Task: estimate the transition-state theory with Eckart tunneling on PW6B95-D3(BJ)//ωB97X-D3(BJ) result for the gas-phase insertion Si(CH3)3(N(CH3)2) + SiCl2 → CH3N(CH3)Si(CH3)2SiCl2CH3 (remark: the same calculation in ωB97M-V missed its lab check on rates; may be far slower at low pressure).
Answer: log10 of the high-pressure-limit rate constant (cm³ molecule⁻¹ s⁻¹) at 100 °C -27.4, log10 of the high-pressure-limit rate constant (cm³ molecule⁻¹ s⁻¹) at 200 °C -25.1, log10 of the high-pressure-limit rate constant (cm³ molecule⁻¹ s⁻¹) at 300 °C -23.6 and log10 of the high-pressure-limit rate constant (cm³ molecule⁻¹ s⁻¹) at 400 °C -22.4

Q: What does transition-state theory with Eckart tunneling on r2SCAN-D4//ωB97X-D3(BJ) give for the reaction of InCl3 with HI to form InCl2I and HCl in the gas phase (remark: the same calculation in ωB97M-V missed its lab check on rates; overstated, as the saddle lies below the reactants)?
A: The log10 of the high-pressure-limit rate constant (cm³ molecule⁻¹ s⁻¹) at 100 °C is -9.7, the log10 of the high-pressure-limit rate constant (cm³ molecule⁻¹ s⁻¹) at 200 °C is -10.0, the log10 of the high-pressure-limit rate constant (cm³ molecule⁻¹ s⁻¹) at 300 °C is -10.3 and the log10 of the high-pressure-limit rate constant (cm³ molecule⁻¹ s⁻¹) at 400 °C is -10.7.

Task: estimate the transition-state theory with Eckart tunneling on r2SCAN-D4//ωB97X-D3(BJ) result for the abstraction AlH(CH3)2(g) + OH(g) → AlH(CH2)(CH3)(g) + H2O(g) (remark: in ωB97M-V at 300 °C it's limited by collisions, so only an upper bound; overstated, as the saddle lies below the reactants; the pair may be trapped as a complex).
Answer: log10 of the high-pressure-limit rate constant (cm³ molecule⁻¹ s⁻¹) at 100 °C -9.2, log10 of the high-pressure-limit rate constant (cm³ molecule⁻¹ s⁻¹) at 200 °C -9.2, log10 of the high-pressure-limit rate constant (cm³ molecule⁻¹ s⁻¹) at 300 °C -9.1 and log10 of the high-pressure-limit rate constant (cm³ molecule⁻¹ s⁻¹) at 400 °C -9.1

Task: estimate the transition-state theory with Eckart tunneling on PW6B95-D3(BJ)//ωB97X-D3(BJ) result for the gas-phase abstraction Si(CH3)3(N(CH3)2) + CH3 → Si(CH2)(CH3)2(N(CH3)2) + CH4.
Answer: log10 of the high-pressure-limit rate constant (cm³ molecule⁻¹ s⁻¹) at 100 °C -17.9, log10 of the high-pressure-limit rate constant (cm³ molecule⁻¹ s⁻¹) at 200 °C -17.0, log10 of the high-pressure-limit rate constant (cm³ molecule⁻¹ s⁻¹) at 300 °C -16.4 and log10 of the high-pressure-limit rate constant (cm³ molecule⁻¹ s⁻¹) at 400 °C -15.9

Q: What does transition-state theory with Eckart tunneling on PW6B95-D3(BJ)//ωB97X-D3(BJ) give for the reaction of IrCl3 with SiH4 to form Ir(SiH3)Cl2 and HCl in the gas phase (remark: not checked against measurements; in ωB97M-V at 300 °C it's limited by collisions, so only an upper bound; overstated, as the saddle lies below the reactants; strong spin-orbit coupling is left out)?
A: The log10 of the high-pressure-limit rate constant (cm³ molecule⁻¹ s⁻¹) at 100 °C is -9.4, the log10 of the high-pressure-limit rate constant (cm³ molecule⁻¹ s⁻¹) at 200 °C is -9.4, the log10 of the high-pressure-limit rate constant (cm³ molecule⁻¹ s⁻¹) at 300 °C is -9.5 and the log10 of the high-pressure-limit rate constant (cm³ molecule⁻¹ s⁻¹) at 400 °C is -9.7.

Q: What does transition-state theory with Eckart tunneling on r2SCAN-D4//ωB97X-D3(BJ) give for the ligand redistribution WO2Cl2(g) + Zn(C2H5)2(g) → WO2(C2H5)Cl(g) + Zn(C2H5)Cl(g) (remark: not checked against measurements; overstated, as the saddle lies below the reactants)?
A: The log10 of the high-pressure-limit rate constant (cm³ molecule⁻¹ s⁻¹) at 100 °C is -15.3, the log10 of the high-pressure-limit rate constant (cm³ molecule⁻¹ s⁻¹) at 200 °C is -15.4, the log10 of the high-pressure-limit rate constant (cm³ molecule⁻¹ s⁻¹) at 300 °C is -15.5 and the log10 of the high-pressure-limit rate constant (cm³ molecule⁻¹ s⁻¹) at 400 °C is -15.5.

Task: estimate the transition-state theory with Eckart tunneling on PBE0-D3(BJ)//ωB97X-D3(BJ) result for the gas-phase oxidative addition RhCl(CO)2 + H2O → RhH(OH)Cl(CO)2 (remark: the same calculation in ωB97M-V missed its lab check on rates; may be far slower at low pressure).
Answer: log10 of the high-pressure-limit rate constant (cm³ molecule⁻¹ s⁻¹) at 100 °C -24.1, log10 of the high-pressure-limit rate constant (cm³ molecule⁻¹ s⁻¹) at 200 °C -21.9, log10 of the high-pressure-limit rate constant (cm³ molecule⁻¹ s⁻¹) at 300 °C -20.4 and log10 of the high-pressure-limit rate constant (cm³ molecule⁻¹ s⁻¹) at 400 °C -19.3

Q: What does transition-state theory with Eckart tunneling on r2SCAN-D4//ωB97X-D3(BJ) give for the gas-phase abstraction Ru(cymene)(tmm) + H → Ru(cyclo[C(C(CH3)2)CHCHC(CH3)CHCH])(tmm) + H2 (cymene: p-cymene, tmm: trimethylenemethane) (remark: not checked against measurements)?
A: The log10 of the high-pressure-limit rate constant (cm³ molecule⁻¹ s⁻¹) at 100 °C is -9.1, the log10 of the high-pressure-limit rate constant (cm³ molecule⁻¹ s⁻¹) at 200 °C is -9.3, the log10 of the high-pressure-limit rate constant (cm³ molecule⁻¹ s⁻¹) at 300 °C is -9.5 and the log10 of the high-pressure-limit rate constant (cm³ molecule⁻¹ s⁻¹) at 400 °C is -9.6.

Task: estimate the transition-state theory with Eckart tunneling on PBE0-D3(BJ)//ωB97X-D3(BJ) result for the gas-phase oxidative addition of Si2H6 to Co(CO)3 to form Co(SiH3)2(CO)3 (remark: the same calculation in ωB97M-V missed its lab check on rates; overstated, as the saddle lies below the reactants; may be far slower at low pressure).
Answer: log10 of the high-pressure-limit rate constant (cm³ molecule⁻¹ s⁻¹) at 100 °C -10.9, log10 of the high-pressure-limit rate constant (cm³ molecule⁻¹ s⁻¹) at 200 °C -11.6, log10 of the high-pressure-limit rate constant (cm³ molecule⁻¹ s⁻¹) at 300 °C -12.0 and log10 of the high-pressure-limit rate constant (cm³ molecule⁻¹ s⁻¹) at 400 °C -12.3

Task: estimate the transition-state theory with Eckart tunneling on PBE0-D3(BJ)//ωB97X-D3(BJ) result for the ligand redistribution TiF4(g) + SiH2Cl2(g) → TiClF3(g) + SiH2ClF(g) (remark: not checked against measurements).
Answer: log10 of the high-pressure-limit rate constant (cm³ molecule⁻¹ s⁻¹) at 100 °C -23.5, log10 of the high-pressure-limit rate constant (cm³ molecule⁻¹ s⁻¹) at 200 °C -21.6, log10 of the high-pressure-limit rate constant (cm³ molecule⁻¹ s⁻¹) at 300 °C -20.2 and log10 of the high-pressure-limit rate constant (cm³ molecule⁻¹ s⁻¹) at 400 °C -19.3

Q: What does transition-state theory with Eckart tunneling on CCSD(T)//ωB97X-D3(BJ) give for the gas-phase ligand exchange SiH2Cl2 + Al(CH3)3 → SiHCl2CH3 + AlH(CH3)2 (remark: not checked against measurements)?
A: The log10 of the high-pressure-limit rate constant (cm³ molecule⁻¹ s⁻¹) at 100 °C is -25.5, the log10 of the high-pressure-limit rate constant (cm³ molecule⁻¹ s⁻¹) at 200 °C is -23.3, the log10 of the high-pressure-limit rate constant (cm³ molecule⁻¹ s⁻¹) at 300 °C is -21.9 and the log10 of the high-pressure-limit rate constant (cm³ molecule⁻¹ s⁻¹) at 400 °C is -20.8.

Q: What does transition-state theory with Eckart tunneling on PW6B95-D3(BJ)//ωB97X-D3(BJ) give for TiBr4 + (CH3)3CNH2 → Ti((CH3)3CNH)Br3 + HBr (protonolysis, gas phase) (remark: the same calculation in ωB97M-V missed its lab check on rates)?
A: The log10 of the high-pressure-limit rate constant (cm³ molecule⁻¹ s⁻¹) at 100 °C is -21.9, the log10 of the high-pressure-limit rate constant (cm³ molecule⁻¹ s⁻¹) at 200 °C is -20.4, the log10 of the high-pressure-limit rate constant (cm³ molecule⁻¹ s⁻¹) at 300 °C is -19.4 and the log10 of the high-pressure-limit rate constant (cm³ molecule⁻¹ s⁻¹) at 400 °C is -18.7.

Task: estimate the transition-state theory with Eckart tunneling on ωB97M-V//ωB97X-D3(BJ) result for the gas-phase protolysis Rh(cod)Cp + HCOOH → Rh(HCOO)(cod) + CpH (cod: 1,5-cyclooctadiene) (remark: this method missed its lab check on rates; part of the path wasn't followed, so the barrier may be higher).
Answer: log10 of the high-pressure-limit rate constant (cm³ molecule⁻¹ s⁻¹) at 100 °C -29.4, log10 of the high-pressure-limit rate constant (cm³ molecule⁻¹ s⁻¹) at 200 °C -26.5, log10 of the high-pressure-limit rate constant (cm³ molecule⁻¹ s⁻¹) at 300 °C -24.5 and log10 of the high-pressure-limit rate constant (cm³ molecule⁻¹ s⁻¹) at 400 °C -23.1

Q: What does transition-state theory with Eckart tunneling on PBE0-D3(BJ)//ωB97X-D3(BJ) give for the gas-phase protolysis HfCl4 + H2O2 → Hf(OOH)Cl3 + HCl (remark: the same calculation in ωB97M-V missed its lab check on rates)?
A: The log10 of the high-pressure-limit rate constant (cm³ molecule⁻¹ s⁻¹) at 100 °C is -14.3, the log10 of the high-pressure-limit rate constant (cm³ molecule⁻¹ s⁻¹) at 200 °C is -14.3, the log10 of the high-pressure-limit rate constant (cm³ molecule⁻¹ s⁻¹) at 300 °C is -14.2 and the log10 of the high-pressure-limit rate constant (cm³ molecule⁻¹ s⁻¹) at 400 °C is -14.1.

Q: What does transition-state theory with Eckart tunneling on PW6B95-D3(BJ)//ωB97X-D3(BJ) give for the gas-phase reaction HfCp2Cl2 + SiF(OH)(OSiH3)2 → Hf(OSiF(OSiH3)2)CpCl2 + CpH (second reactant: a molecular model of a silanol beside a fluoride; surface modeled: silica) (remark: not checked against measurements)?
A: The log10 of the high-pressure-limit rate constant (cm³ molecule⁻¹ s⁻¹) at 100 °C is -23.8, the log10 of the high-pressure-limit rate constant (cm³ molecule⁻¹ s⁻¹) at 200 °C is -22.6, the log10 of the high-pressure-limit rate constant (cm³ molecule⁻¹ s⁻¹) at 300 °C is -21.7 and the log10 of the high-pressure-limit rate constant (cm³ molecule⁻¹ s⁻¹) at 400 °C is -21.1.

Q: What does transition-state theory with Eckart tunneling on r2SCAN-D4//ωB97X-D3(BJ) (ωB97X-V for some structures) give for the ligand redistribution MoOCl4(g) + AlH3(g) → MoH(O)Cl3(g) + AlH2Cl(g) (remark: not checked against measurements; in ωB97M-V at 300 °C it's limited by collisions, so only an upper bound; overstated, as the saddle lies below the reactants)?
A: The log10 of the high-pressure-limit rate constant (cm³ molecule⁻¹ s⁻¹) at 100 °C is -9.4, the log10 of the high-pressure-limit rate constant (cm³ molecule⁻¹ s⁻¹) at 200 °C is -9.3, the log10 of the high-pressure-limit rate constant (cm³ molecule⁻¹ s⁻¹) at 300 °C is -9.3 and the log10 of the high-pressure-limit rate constant (cm³ molecule⁻¹ s⁻¹) at 400 °C is -9.2.

Task: estimate the transition-state theory with Eckart tunneling on ωB97M-V//ωB97X-D3(BJ) result for the ligand redistribution MoO2Br2(g) + SiH2Cl2(g) → MoH(O)2Br(g) + SiHBrCl2(g) (remark: not checked against measurements).
Answer: log10 of the high-pressure-limit rate constant (cm³ molecule⁻¹ s⁻¹) at 100 °C -30.6, log10 of the high-pressure-limit rate constant (cm³ molecule⁻¹ s⁻¹) at 200 °C -27.3, log10 of the high-pressure-limit rate constant (cm³ molecule⁻¹ s⁻¹) at 300 °C -25.2 and log10 of the high-pressure-limit rate constant (cm³ molecule⁻¹ s⁻¹) at 400 °C -23.7

Q: What does transition-state theory with Eckart tunneling on ωB97M-V//ωB97X-D3(BJ) give for the gas-phase protolysis Ir(C2H4)2Cp + HI → Ir(C2H4)2I + CpH (remark: this method missed its lab check on rates)?
A: The log10 of the high-pressure-limit rate constant (cm³ molecule⁻¹ s⁻¹) at 100 °C is -28.5, the log10 of the high-pressure-limit rate constant (cm³ molecule⁻¹ s⁻¹) at 200 °C is -25.4, the log10 of the high-pressure-limit rate constant (cm³ molecule⁻¹ s⁻¹) at 300 °C is -23.4 and the log10 of the high-pressure-limit rate constant (cm³ molecule⁻¹ s⁻¹) at 400 °C is -22.0.

Q: What does transition-state theory with Eckart tunneling on PBE0-D3(BJ)//ωB97X-D3(BJ) give for the gas-phase ligand exchange Rh(cod)Cp + AlCl3 → Rh(cod)Cl + AlCpCl2 (cod: 1,5-cyclooctadiene) (remark: not checked against measurements; in ωB97M-V at 300 °C it's limited by the products' separation, so only an upper bound; overstated, as the saddle lies below the reactants)?
A: The log10 of the high-pressure-limit rate constant (cm³ molecule⁻¹ s⁻¹) at 100 °C is -24.7, the log10 of the high-pressure-limit rate constant (cm³ molecule⁻¹ s⁻¹) at 200 °C is -21.1, the log10 of the high-pressure-limit rate constant (cm³ molecule⁻¹ s⁻¹) at 300 °C is -18.8 and the log10 of the high-pressure-limit rate constant (cm³ molecule⁻¹ s⁻¹) at 400 °C is -17.1.

Q: What does transition-state theory with Eckart tunneling on CCSD(T)//ωB97X-D3(BJ) give for the gas-phase reaction HCl + SiF(OSiH3)3 → HF + SiCl(OSiH3)3 (second reactant: a molecular model of a fluoride; surface modeled: silica) (remark: not checked against measurements)?
A: The log10 of the high-pressure-limit rate constant (cm³ molecule⁻¹ s⁻¹) at 100 °C is -38.7, the log10 of the high-pressure-limit rate constant (cm³ molecule⁻¹ s⁻¹) at 200 °C is -33.4, the log10 of the high-pressure-limit rate constant (cm³ molecule⁻¹ s⁻¹) at 300 °C is -29.9 and the log10 of the high-pressure-limit rate constant (cm³ molecule⁻¹ s⁻¹) at 400 °C is -27.4.

Task: estimate the transition-state theory with Eckart tunneling on ωB97M-V//ωB97X-D3(BJ) result for the gas-phase reaction HF + SiH3OSiOSiH3 → SiHF(OSiH3)2 (second reactant: a molecular model of a twofold Si, which is a silylene; surface modeled: silica) (remark: not checked against measurements).
Answer: log10 of the high-pressure-limit rate constant (cm³ molecule⁻¹ s⁻¹) at 100 °C -21.7, log10 of the high-pressure-limit rate constant (cm³ molecule⁻¹ s⁻¹) at 200 °C -19.9, log10 of the high-pressure-limit rate constant (cm³ molecule⁻¹ s⁻¹) at 300 °C -18.7 and log10 of the high-pressure-limit rate constant (cm³ molecule⁻¹ s⁻¹) at 400 °C -17.8

Q: What does transition-state theory with Eckart tunneling on r2SCAN-D4//ωB97X-D3(BJ) give for the reaction of Ga(CH3)3 with N2H4 to form Ga(NH2NH)(CH3)2 and CH4 in the gas phase (remark: the same calculation in ωB97M-V missed its lab check on rates)?
A: The log10 of the high-pressure-limit rate constant (cm³ molecule⁻¹ s⁻¹) at 100 °C is -19.7, the log10 of the high-pressure-limit rate constant (cm³ molecule⁻¹ s⁻¹) at 200 °C is -18.5, the log10 of the high-pressure-limit rate constant (cm³ molecule⁻¹ s⁻¹) at 300 °C is -17.7 and the log10 of the high-pressure-limit rate constant (cm³ molecule⁻¹ s⁻¹) at 400 °C is -17.0.

Task: estimate the transition-state theory with Eckart tunneling on ωB97M-V//ωB97X-D3(BJ) result for the gas-phase reaction Mo(CO)5 + Si(NH2)(OSiH3)3 → MoH(NHSi(OSiH3)3)(CO)5 (second reactant: a molecular model of an amino group on oxide; surface modeled: silicon oxynitride) (remark: not checked against measurements; the pair has a much lower bound form, so the molecule may stay on the site instead).
Answer: log10 of the high-pressure-limit rate constant (cm³ molecule⁻¹ s⁻¹) at 100 °C -26.5, log10 of the high-pressure-limit rate constant (cm³ molecule⁻¹ s⁻¹) at 200 °C -24.4, log10 of the high-pressure-limit rate constant (cm³ molecule⁻¹ s⁻¹) at 300 °C -23.0 and log10 of the high-pressure-limit rate constant (cm³ molecule⁻¹ s⁻¹) at 400 °C -22.0

Task: estimate the transition-state theory with Eckart tunneling on ωB97M-V//ωB97X-D3(BJ) result for the abstraction TaF5(g) + H(g) → TaF4(g) + HF(g) (remark: not checked against measurements; strong spin-orbit coupling is left out).
Answer: log10 of the high-pressure-limit rate constant (cm³ molecule⁻¹ s⁻¹) at 100 °C -20.9, log10 of the high-pressure-limit rate constant (cm³ molecule⁻¹ s⁻¹) at 200 °C -18.7, log10 of the high-pressure-limit rate constant (cm³ molecule⁻¹ s⁻¹) at 300 °C -17.2 and log10 of the high-pressure-limit rate constant (cm³ molecule⁻¹ s⁻¹) at 400 °C -16.2